First-principles data

Crystal  Space group  System  Theory  Remark  e²qQ/h for ¹⁷O [MHz]  Voronoi spin population of the atom [electrons]
α-Al2O3  R-3c  Sc on Al's site, charge +1, spin 1/2, about C1 symmetry, nucleus: O with 4 Al at 1.89 to 2.07 Å, 2.39 Å from the atom with the most spin  r²SCAN on HSE06 geometries  -  -2.73  0.262
ferroelectric orthorhombic hafnium dioxide  -  fluorine–titanium defect pair (F(O)–Ti(Hf)), charge +2, spin 1/2, on the O site with 3 Hf at a mean 2.10 Å, about C1 symmetry, nucleus: O with 3 Hf at 2.01 to 2.20 Å, 4.98 Å from the atom with the most spin  r²SCAN on HSE06 geometries  the electron may be partly the host's own  1.63  0.022